Calculated properties

We ran ωB97M-V//r²SCAN+rVV10 with a CCSD(T) cluster correction on the reaction O-H* + SiH3(NSi2H6) → O-SiH2(NSi2H6)* + H2 (first ligand exchange) on amorphous SiO2 with a surface OH concentration of 4.1 per nm² (surface cell area 1.45 nm²) (remark: not checked against measurements; one patch of a glass that a learned potential made) and found that its E_ads before reaction (negative = bound) is -0.77 eV, its energy change on going from the separated reactants to the separated products is -1.40 eV, its reaction energy to the adsorbed product state, referenced to the separated reactants, before desorption is -1.46 eV and its E_des (product) is 0.06 eV.

We ran LDA on PBEsol geometries on antisite disorder in TiSi2 in Cmcm (long-range order parameter 0.75, where 1 is ordered and 0 random) and found that its density of states at the Fermi level is 0.43 states/(eV atom) and its total energy per atom referenced to the perfect lattice is 0.228 eV atom⁻¹.

When H_i defect in amorphous In-Ga oxide, cation ratio In:Ga = 1:2 (structure 8, 180 atoms per cell, E_F = E_C, μ = ½E(H2)) is calculated with HISS (remark: a learned potential made the glass; the activation energy is too high, to judge by measurements; the highest saddle's energy is only estimated), the ΔE_f(min) + ΔE_m(long-range) for charge state +1 is 1.11 eV.

When the gas-phase reaction InMe2Cl + NH3 → InMe2(NH2) + HCl is calculated with PBE0-D3(BJ) (remark: not checked against measurements), the ΔH_298K for the reaction is 121.5 kJ mol⁻¹ and the molar reaction entropy Δ_rS_m at 298 K and 1 bar is 4 J/(mol K).

We ran rev-vdW-DF2//r²SCAN+rVV10 on the etch step (*Si)3Si• + CF4(g) → (*Si)3SiF + CF3(g) (the dangling bond taking F from CF4) on Si(111):F with one F per top Si (surface unit cell of 1.15 nm²) (remark: r2SCAN+rVV10 missed its lab check on barriers; semilocal DFT tends to lower or remove radicals' barriers) and found that its intrinsic barrier from the adsorbed state is 0.90 eV, its E_TS relative to the separated reactants is 0.77 eV, its reverse activation energy from the adsorbed products is 1.07 eV and its overall barrier including desorption (largest rise from any state to a later one) is 0.90 eV.

We ran rev-vdW-DF2//r²SCAN+rVV10 on the reaction N-HfCl3* + NH3 → N-HfCl2(NH2)* + HCl (co-reactant's ligand exchange; following N-H* + HfCl4 → N-HfCl3* + HCl; the grafted Hf is bonded to one N and three NH2 of the surface) on β-Si3N4(0001) with mixed NH2 (6.0 per nm²) and NH (6.0 per nm²) termination (surface cell area 1.50 nm²) (remark: not checked against measurements) and found that its E_ads before reaction (negative = bound) is -0.51 eV, its energy change on going from the separated reactants to the separated products is 1.14 eV, its reaction energy to the adsorbed product state, referenced to the separated reactants, before desorption is 0.61 eV and its E_des (product) is 0.53 eV.

We ran hybrid DFT (HSE06) on hydrogen interstitial close to the amorphous HfO2/amorphous In3GaZn2O8 interface (site in a-HfO2 at 2.9 Å from interface no. 2, bound to 1 O in the +1 state and to 2 Hf plus 1 Zn in the -1 state) (remark: one site in one model) and found that its net magnetic moment (spin only) in charge state +1 is 0.00 Bohr magnetons, its closest-neighbor bond length of the H atom, to O, charge state +1 is 0.981 Å and its IAO partial charge on H (charge state +1) is 0.38 e.

We ran ωB97M-V//ωB97X-D3(BJ) on the gas-phase dissociative electron attachment e⁻ + RhCp(OH2) → Rh(OH2) + Cp⁻ (remark: not checked against measurements; a ground state's spin is unsure) and found that its reaction threshold energy from thermochemistry at 0 K is 1.50 eV.

We ran DFT (PBEsol) on Hf-substituted perovskite SrTiO3 (1 Hf on Ti sites per 8 formula units) (stress-free, space group R3, pseudocubic axes a ≤ b ≤ c) (remark: not checked against measurements; omits the quantum motion that keeps real SrTiO3 non-polar; includes local shifts around the defects) and found that its average Ti polar off-centering along a is 0.070 Å, its mean polar displacement Δ_Ti along b is 0.070 Å and its c component of the average Ti polar displacement is 0.070 Å.

When RuHOF3* + H* → RuOF3* + H2* on Ru(0001) is calculated with optB88-vdW//rev-vdW-DF2 (remark: this method puts whole depositions too far uphill), the ΔE_rxn (species adsorbed separately) is 0.23 eV.

When Nb on Cu's site at the 1/2⟨110⟩ edge dislocation in Cu in Fm-3m (Burgers vector 1/2⟨110⟩, line along ⟨112⟩, glide plane (111), one defect per 8.7 Å of line) is calculated with DFT (PBEsol), the distance between Nb and its closest neighboring atom in the bulk is 2.58 Å and the Lowdin charge of Nb, bulk is -0.52 e.

We ran HSE06 on r²SCAN+rVV10 geometries on a free-standing (001) film of 2 cation layers cut from polar orthorhombic (Pca21) HfO2 (polar axis c, with 2 H2O taken up on each face and 1 × (H⁺ taken off on the positive face and H⁺ added on the negative face) per 26 Å² cell) (remark: not checked against measurements; sensitive to the arrangement of H; the k-mesh can miss a band edge) and found that its ionisation energy of the positively polarised face is 6.72 eV, its IP on the negative side of the polarization is 6.85 eV, its P+ surface electron affinity is 0.79 eV, its depth of the conduction band minimum below the vacuum level of the negative polar face is 0.91 eV and its calculated E_g (counting any surface states) is 5.94 eV.

When a complex of a missing Si atom and a missing Ge atom in zinc-blende Si0.5Ge0.5 in F-43m (an ordered alloy, charge -3, spin 1/2, about C1 symmetry, nucleus: Si with 4 Ge at 2.41 to 2.45 Å, 5.69 Å from the atom with the most spin) is calculated with r²SCAN on HSE06 geometries (remark: sensitive to the k-mesh; the isotropic part lacks core polarization), the ²⁹Si isotropic hyperfine coupling constant is -38.8 MHz and the ²⁹Si anisotropic hyperfine parameter b (with A∥ = a + 2b) is -5.03 MHz.

We ran a collision-limit estimate on PBE0-D3(BJ) on the gas-phase reaction InMe2(hfac) → InMe2 + hfac (hfac: hexafluoroacetylacetonato) (remark: not checked against measurements) and found that its log10(k∞,max/s⁻¹) at 200 °C is -26.0, its log10(k∞,max/s⁻¹) at 300 °C is -17.9 and its log10(k∞,max/s⁻¹) at 400 °C is -12.2.

We ran transition-state theory on ωB97M-V//r²SCAN+rVV10 on the reaction O-TaCl4* + H2O → O-TaCl3(OH)* + HCl (co-reactant's ligand exchange; following O-H* + TaCl5 → O-TaCl4* + HCl; the grafted Ta is bonded to one O and one OH of the surface) on amorphous InGaZnO4 with a surface OH concentration of 6.9 per nm² (surface cell area 1.16 nm²) (remark: r2SCAN+rVV10 missed its lab check on barriers; a higher saddle may lie on the way; one patch of a glass that a learned potential made) and found that its common logarithm of the barrier-crossing frequency per free site, in s⁻¹, from the gas at 1 Torr and 200 °C is 0.6, its common logarithm of the barrier-crossing frequency per free site, in s⁻¹, from the gas at 1 Torr and 300 °C is 0.9 and its common logarithm of the barrier-crossing frequency per free site, in s⁻¹, from the gas at 1 Torr and 400 °C is 1.2.

When a surface Ru atom (bonded to 6 Al and 4 Ru, and to Xe of the adsorbate; level with the adsorbate-free surface's top heavy atom) beside reacted XeF2 (split into Xe (on Ru), F (on Al) and F (on Al and Ru)) on bare RuAl(110) (coverage 1.00 per nm²) is calculated with PBEsol ΔSCF on r²SCAN+rVV10 geometries (remark: its lab check passed, but had no case like this; other products may be lower), the Ru 3d5/2 CLS relative to the substrate component is -0.06 eV.

We ran scalar-relativistic r²SCAN on a single gas-phase pair of neutral Na and Ag atoms (energy: CM frame, scattering: classical, potential: repulsive part, state: lowest found) (remark: not checked against measurements) and found that its diffusion cross section at 100 eV is 3.52 Å², its diffusion cross section at 300 eV is 2.06 Å², its diffusion cross section at 1000 eV is 1.02 Å² and its diffusion cross section at 3000 eV is 0.482 Å².

When cyclo[CCCHCHCHCH] adsorbed on Si-terminated Mo3Si(110) is calculated with rev-vdW-DF2, the Bader charge on the adsorbate (net) is -1.11 e, the work-function difference between the surface with and without the adsorbate, one adsorbate per 1.35 nm² is -0.38 eV and the highest unscaled harmonic adsorbate frequency ω_max is 3097 1/cm.

We ran harmonic transition-state theory on rev-vdW-DF2 on the reaction SiH3* → SiH2* + H* on Mo(111) (remark: this method missed its lab check on barriers) and found that its log10 k_fwd (s⁻¹) at 200 °C is 10.8, its log10 k_fwd (s⁻¹) at 300 °C is 11.3, its log10 k_fwd (s⁻¹) at 400 °C is 11.6 and its base-10 logarithm of the per-site reverse rate constant in s⁻¹ at 300 °C and unit coverages is 8.6.

When zincblende AlN with 25% Sc cation substitution (no applied stress, one SQS realization with cell contents Al36Sc12N48) is calculated with HSE06 on r²SCAN+rVV10 geometries (remark: not checked against measurements), the total energy relative to the wurtzite structure is 114.6 meV per formula unit.

When the gas-phase ion-pair formation e⁻ + SiH2MeCl → SiHMeCl⁺ + H⁻ + e⁻ is calculated with B2GP-PLYP-D3(BJ)//ωB97X-D3(BJ) (remark: not checked against measurements), the reaction threshold energy from thermochemistry at 0 K is 10.53 eV.

We ran CCSD(T)//ωB97X-D3(BJ) on the reaction IrHF3(g) → IrF3(g) + H(g) (remark: not checked against measurements) and found that its 0 K bond dissociation energy is 2.49 eV.

When the reaction O-H* + MoO2Cl2 → O-MoO2Cl* + HCl at a full inhibitor layer of methanesulfonic acid (bound by MeSO3H + OH* → CH3SO3* + H2O; 3.6 per nm²), less one molecule per cell, on OH-terminated amorphous Al2O3 (7.2 OH nm⁻²) (1.11 nm² surface unit cell) is calculated with r²SCAN+rVV10 (remark: not checked against measurements; one patch of a glass that a learned potential made; the slab has a lower form), the apparent activation energy relative to the separated reactants is 0.05 eV, the transition-state energy relative to the adsorbed state is 1.34 eV and the ΔE_r for non-interacting reactants going to non-interacting products is -0.03 eV.

We ran transition-state theory on r²SCAN+rVV10 on the reaction Mo(NMe2)4 → C8H23MoN4* + H* (by C-H scission; Mo(NMe2)4 = tetrakis(dimethylamido)molybdenum) on bare W(110) surface (A = 1.13 nm², P = 10 Pa) (remark: this method missed its lab check on sticking probabilities; a lower, reacted state exists; other bonds change too; the adsorbed molecule has a nearly broken bond; with estimated vibrations) and found that its Arrhenius activation energy E_a with the adsorbed state as initial state, T = 250 °C is 0.42 eV, its log10 of the frequency factor for reaction of the adsorbed molecule in s⁻¹ at 250 °C is 13.0 and its log10 of the forward rate constant from the adsorbed state (s⁻¹) at 250 °C is 9.0.